First-principles data

MACE-MPA-0 (machine-learned potential) run on FeCd2Ag (space group P4/mmm), +1% biaxial strain in the (001) plane finished: lowest optical-branch frequency at the BZ center (negative for an imaginary mode) = 67.63 cm-1
HSE run on CsPdO6Cl (space group No. 149) finished: lowest optical-branch frequency at the BZ center (negative for an imaginary mode) = 50.64 cm-1
r²SCAN run on In5GaAsPSb4 (space group Cm), +0.5% uniaxial strain along [100] finished: lowest optical-branch frequency at the BZ center (negative for an imaginary mode) = 34.34 cm-1
SevenNet-0 (machine-learned potential) run on Ga3AlAs2Sb2 (space group No. 160) finished: lowest optical-branch frequency at the BZ center (negative for an imaginary mode) = 38.20 cm-1
r²SCAN run on ZrAuCu4 (space group No. 216), -0.8% biaxial strain in the (111) plane finished: lowest optical-branch frequency at the BZ center (negative for an imaginary mode) = 106.7 cm-1
r²SCAN run on TiRhPdAg (space group No. 47) finished: lowest optical-branch frequency at the BZ center (negative for an imaginary mode) = 81.79 cm-1
vdW-DF-cx run on Nb3Rh (space group No. 225) finished: lowest optical-branch frequency at the BZ center (negative for an imaginary mode) = 171.0 cm-1
GGA-PBEsol run on beryllium peroxide (space group No. 205) finished: lowest optical-branch frequency at the BZ center (negative for an imaginary mode) = 374.9 cm-1, average high-frequency dielectric constant = 3.839, n∞ (orientational average) = 1.959, birefringence n∥ − n⊥ relative to the optic axis = 0.000
PET-OMat-S (machine-learned potential) run on Ti2GaAl3 (space group No. 65) finished: lowest optical-branch frequency at the BZ center (negative for an imaginary mode) = 151.5 cm-1
MACE-MPA-0 (machine-learned potential) run on Ti2TaAl5 (space group Pmmm) finished: lowest optical-branch frequency at the BZ center (negative for an imaginary mode) = 124.7 cm-1
HSE run on PtIr2Cu3 (space group No. 187), +1.5% biaxial strain in the (0001) plane finished: lowest optical-branch frequency at the BZ center (negative for an imaginary mode) = 39.94 cm-1
GGA-PBEsol run on platinous sulfide (space group No. 131), -1.5% uniaxial strain along [100], other dimensions held finished: lowest optical-branch frequency at the BZ center (negative for an imaginary mode) = 107.9 cm-1
GGA-PBEsol run on K3Ta2BiO9 (space group No. 164), +2.25% biaxial strain in the (0001) plane finished: lowest optical-branch frequency at the BZ center (negative for an imaginary mode) = 115.4 cm-1
HSE run on Ca3AlN (space group Pm-3m), on the lattice of Ca3GaN finished: lowest optical-branch frequency at the BZ center (negative for an imaginary mode) = 159.7 cm-1
GGA-PBEsol run on SrCaPt2Ga (space group Imm2), -1.5% biaxial strain in the (010) plane, other dimensions held finished: lowest optical-branch frequency at the BZ center (negative for an imaginary mode) = 87.25 cm-1
rVV10 run on HfNbPtS6 (space group No. 156) finished: lowest optical-branch frequency at the BZ center (negative for an imaginary mode) = 23.43 cm-1
r2SCAN+D3(BJ) run on Ta2Se (space group No. 129), -2.4% uniaxial strain along [110] finished: lowest optical-branch frequency at the BZ center (negative for an imaginary mode) = 42.35 cm-1
r2SCAN+D3(BJ) run on antimony selenide iodide (space group No. 186) finished: lowest optical-branch frequency at the BZ center (negative for an imaginary mode) = 18.12 cm-1
r²SCAN run on Co2Pt2CuAl (space group No. 99) finished: lowest optical-branch frequency at the BZ center (negative for an imaginary mode) = 70.55 cm-1
SevenNet-l3i5+D3(BJ) (machine-learned potential) run on Al5PAsSb3 (space group No. 44) finished: lowest optical-branch frequency at the BZ center (negative for an imaginary mode) = 51.80 cm-1
SG4 run on TaRh (space group No. 123) finished: lowest optical-branch frequency at the BZ center (negative for an imaginary mode) = 141.5 cm-1
MACE-MPA-0 (machine-learned potential) run on K2Li2SrP2 (space group No. 166) finished: lowest optical-branch frequency at the BZ center (negative for an imaginary mode) = 65.90 cm-1
PET-OMat-S (machine-learned potential) run on Ni2InSn (space group No. 194) finished: lowest optical-branch frequency at the BZ center (negative for an imaginary mode) = 61.79 cm-1
LDA run on NaAg3TiSe4 (space group P-43m) finished: lowest optical-branch frequency at the BZ center (negative for an imaginary mode) = 36.19 cm-1, average high-frequency dielectric constant = 6.642, n∞ (orientational average) = 2.577, birefringence n∥ − n⊥ relative to the optic axis = 0.000
r²SCAN run on Na2HfBr6 (space group C2/m) finished: lowest optical-branch frequency at the BZ center (negative for an imaginary mode) = 34.26 cm-1, average high-frequency dielectric constant = 3.185, n∞ (orientational average) = 1.785
r²SCAN run on TiWVC3 (space group No. 156) finished: lowest optical-branch frequency at the BZ center (negative for an imaginary mode) = 104.6 cm-1
HSE run on Nb2CrMn (space group Fm-3m) finished: lowest optical-branch frequency at the BZ center (negative for an imaginary mode) = 239.3 cm-1
GGA-PBEsol run on HfSnO4 (space group No. 13) finished: lowest optical-branch frequency at the BZ center (negative for an imaginary mode) = 105.8 cm-1, κl,avg (300 K) = 14.31 W/(m·K), direction-averaged lattice contribution to the thermal conductivity at 300 K with every element isotopically pure = 14.43 W/(m·K)
r²SCAN run on K2LiIrCl6 (space group No. 87) finished: lowest optical-branch frequency at the BZ center (negative for an imaginary mode) = -64.93 cm-1, average high-frequency dielectric constant = 3.260, n∞ (orientational average) = 1.806
GGA-PBEsol run on SrAuBi (space group No. 194) finished: lowest optical-branch frequency at the BZ center (negative for an imaginary mode) = -34.49 cm-1
HSEsol+SOC run on IrPSe (space group No. 198) finished: lowest optical-branch frequency at the BZ center (negative for an imaginary mode) = 134.9 cm-1
GGA-PBEsol run on Ga2BNP2 (space group No. 8) finished: lowest optical-branch frequency at the BZ center (negative for an imaginary mode) = 119.1 cm-1